Computed values

compound & symmetry & case & measured & functional & remark & result \\
\hline
SrSi2 & R-3m & - & - & PBEsol & - & density of states within about 0.2 eV of the Fermi level 0.192 states/eV per atom; shear modulus (Hill average) 38.20 GPa; Young's modulus (Hill average) 94.85 GPa; Drude plasma energy (mean over directions) 2.889 eV; Drude plasma energy (in the basal plane) 3.111 eV; resistivity times mean free path, ρλ (mean over directions) 37.79 10⁻¹⁶ Ω m² \\
Ca3MgCu2 & P4/mmm & +1% biaxial strain in the (100) plane & - & LDA (VWN) & - & density of states within about 0.2 eV of the Fermi level 0.847 states/eV per atom \\
ZrNiCuAl & F-43m & - & - & HSEsol & - & density of states within about 0.2 eV of the Fermi level 0.286 states/eV per atom; mean Fermi velocity 5.131 10⁵ m/s \\
bcc barium metal & - & +1.5% biaxial strain in the (001) plane & - & PBEsol & - & density of states within about 0.2 eV of the Fermi level 1.293 states/eV per atom; mean Fermi velocity 3.724 10⁵ m/s; Drude plasma energy (mean over directions) 2.981 eV; Drude plasma energy (in the basal plane) 2.996 eV; Drude plasma energy (along c) 2.950 eV; resistivity times mean free path, ρλ (mean over directions) 23.25 10⁻¹⁶ Ω m² \\
ZrV2Ru3 & P4/mmm & - & - & optB88-vdW & - & density of states within about 0.2 eV of the Fermi level 0.948 states/eV per atom \\
1T-palladium diselenide & - & - & - & LDA & - & density of states within about 0.2 eV of the Fermi level 0.415 states/eV per atom; mean Fermi velocity 5.999 10⁵ m/s \\
B2 MnPd & Pm-3m & -2% biaxial strain in the (110) plane & unstrained MnPd (P4/mmm): ordered moment 4.4 μB (for Mn, neutron diffraction) & mBEEF & not the ground state & density of states within about 0.2 eV of the Fermi level 0.478 states/eV per atom; spin polarisation near the Fermi level -37.51 %; largest spin moment on one atom 4.205 μB \\
TaMo7 & P4/mmm & - & - & PBEsol & - & density of states within about 0.2 eV of the Fermi level 0.527 states/eV per atom; shear modulus (Hill average) 122.7 GPa; Young's modulus (Hill average) 319.8 GPa; elastic constant C11 428.4 GPa; elastic constant C12 216.8 GPa; elastic constant C13 170.0 GPa \\
Ta2Nb3CN4 & P3m1 & - & - & r²SCAN+D3(BJ) & - & density of states within about 0.2 eV of the Fermi level 0.277 states/eV per atom \\
CaZn2Si2 & P63/mmc & - & - & HSE06 & doubtful & density of states within about 0.2 eV of the Fermi level 0.364 states/eV per atom \\
SrTiPt & P4/nmm & - & - & MS0 & - & density of states within about 0.2 eV of the Fermi level 0.964 states/eV per atom \\
Rb4PI & R-3m & - & - & optB86b-vdW & - & density of states within about 0.2 eV of the Fermi level 0.555 states/eV per atom \\